Simulation summary

Ba4MgAu3 (Pmm2)
functional: r2SCAN
imaginary part of the dielectric constant due to interband transitions at 0.5 eV: 57
imaginary part of the dielectric constant due to interband transitions at 0.75 eV: 42
imaginary part of the dielectric constant due to interband transitions at 1 eV: 31
imaginary part of the dielectric constant due to interband transitions at 1.25 eV: 21
imaginary part of the dielectric constant due to interband transitions at 1.5 eV: 13
imaginary part of the dielectric constant due to interband transitions at 2 eV: 6.6

MgPd2CuH (P4/mmm)
functional: r2SCAN
mean atoms-in-molecules (AIM) basin volume for Mg: 5.4 Å^3
mean atoms-in-molecules (AIM) basin volume for Pd: 19.2 Å^3
mean atoms-in-molecules (AIM) basin volume for Cu: 13.0 Å^3
mean atoms-in-molecules (AIM) basin volume for H: 2.9 Å^3

NiZr3S6 (R-3)
functional: r2SCAN
electric field gradient (EFG) V_zz at sulfur nuclei: 4.03 ×10²¹ V/m²
η_Q(S): 0.43
magnitude of C_Q(S): 6.77 MHz
highest nuclear quadrupole resonance frequency of sulfur: 3.49 MHz

antimony(III,V) oxide (Pnna, orthorhombic)
functional: r2SCAN
E_hull: 5 meV atom⁻¹
cohesive energy: 4.24 eV per atom
theoretical density: 6.46 g/cm^3
formation energy with SOC: -1.479 eV per atom
measured: Sb2O4 (cervantite, Pna21): density 6.64 g/cm³, formation enthalpy -907.5 kJ/mol (298.15 K); Sb2O4 (phase not stated): cohesive energy 4.1853 eV per atom (0 K)

Ag2OF2 (C2/m)
functional: r2SCAN
avg. Bader charge (Ag): 0.82 e
avg. Bader charge (O): -0.15 e
avg. Bader charge (F): -0.74 e

CaMg3Pt2 (C2/m)
functional: r2SCAN
avg. Bader charge (Ca): 1.43 e
avg. Bader charge (Mg): 1.48 e
avg. Bader charge (Pt): -2.94 e

ZrTaGa (Ima2)
functional: r2SCAN
real permittivity ε′ at 633 nm: 2.9
ε″(633 nm): 20

Cs8P2S (Immm)
functional: r2SCAN+SOC
valence-band spin splitting: 0.00 meV
spin-splitting coefficient α_VB: 0.00 eV Å
CB spin splitting: 0.00 meV
spin-splitting strength α in the conduction band: 0.00 eV Å

LuRh3C (Pm-3m, cubic)
functional: r2SCAN
N_5d(E_F) of Lu in states/(eV·Lu atom): 0.009
N_4f(E_F) of Lu in states/(eV·Lu atom): 0.00
N_4d(E_F) of Rh in states/(eV·Rh atom): 0.10
N_2p(E_F) of C in states/(eV·C atom): 0.030

CsAgTcBr6 (P312)
functional: HSE06
calculated electronic band gap: 2.21 eV

Y3Pd12Bi (P4/mmm, tetragonal)
functional: r2SCAN
density of states at the Fermi energy: 0.28 per eV per atom

La2AgAl6Si4 (R-3m, rhombohedral)
functional: r2SCAN
mean atoms-in-molecules (AIM) basin volume for La: 23.3 Å^3
mean atoms-in-molecules (AIM) basin volume for Ag: 34.0 Å^3
mean atoms-in-molecules (AIM) basin volume for Al: 9.3 Å^3
mean atoms-in-molecules (AIM) basin volume for Si: 34.1 Å^3

Mg16InAl12 (Cm, monoclinic)
functional: r2SCAN
atomic volume: 19.8 A^3/atom

Tb4Sb3 (I-43d)
functional: r2SCAN+rVV10
N_5d(E_F) of Tb in states/(eV·Tb atom): 1.36
N_5s(E_F) of Sb in states/(eV·Sb atom): 0.009
N_5p(E_F) of Sb in states/(eV·Sb atom): 0.15

C6H8MnN10O2 (Aea2)
functional: r2SCAN+rVV10
shortest N–H bond length: 1.02 Å
shortest C–H bond length: 1.09 Å
shortest C–O bond length: 1.24 Å
d_NN(N–N): 1.31 Å
shortest C–N bond length: 1.33 Å
shortest Mn–O bond length: 2.13 Å

TaNbW (C2/m, monoclinic)
functional: r2SCAN
imaginary part of the dielectric constant due to interband transitions at 0.5 eV: 53
imaginary part of the dielectric constant due to interband transitions at 0.75 eV: 36
imaginary part of the dielectric constant due to interband transitions at 1 eV: 37
imaginary part of the dielectric constant due to interband transitions at 1.25 eV: 22
imaginary part of the dielectric constant due to interband transitions at 1.5 eV: 19
imaginary part of the dielectric constant due to interband transitions at 2 eV: 21

Pd2Pt3 (I4/mmm)
functional: r2SCAN
mean atoms-in-molecules (AIM) basin volume for Pd: 13.9 Å^3
mean atoms-in-molecules (AIM) basin volume for Pt: 16.0 Å^3

Co4Ir3 (Immm, orthorhombic)
functional: r2SCAN
worst-axis ρ_0λ: 28.1 ×10⁻¹⁶ Ω m²

C12H12Dy2N2O16 (P-1, triclinic)
functional: r2SCAN+rVV10 shifted to the HSE06 gap
long-wavelength limit of the optical refractive index n_∞: 1.66
ε_∞: 2.77
589 nm refractive index: 1.69
long-wavelength Δn: 0.140
optical birefringence at 589 nm: 0.149
Abbe number: 47

(NH4)2S2O8 (P2_1/c, monoclinic)
functional: r2SCAN+rVV10 shifted to the HSE06 gap
RI at 589 nm (along b): 1.55
index of refraction at 589 nm for light polarized 60° from the c-axis: 1.56
principal refractive index at 589 nm (23° from a): 1.66
measured: refractive index 1.5016 (monoclinic, at 589 nm, anisotropic crystal)

Co2TiSn (P6_3/mmc, hexagonal)
functional: r2SCAN
reflectivity for light of wavelength 450 nm: 57 %
reflectivity for light of wavelength 550 nm: 51 %
reflectivity for light of wavelength 633 nm: 55 %
reflectivity for light of wavelength 650 nm: 55 %

Pd3Au (I4/mmm)
functional: r2SCAN
volume magnetization μ_0M: 0.15 T
spin polarisation P(E_F): -64 %

Sr2IrGa6 (P-3m1, trigonal)
functional: r2SCAN
density of states at the Fermi energy: 0.32 per eV per atom

C12H12N10O10S2Zn (P-1, triclinic)
functional: r2SCAN+rVV10
second-order elastic constant C44: 11.4 GPa
second-order elastic constant C55: 9.5 GPa
second-order elastic constant C66: 9.6 GPa
second-order elastic constant C14: 1.6 GPa
second-order elastic constant C15: -3.1 GPa
second-order elastic constant C16: -0.2 GPa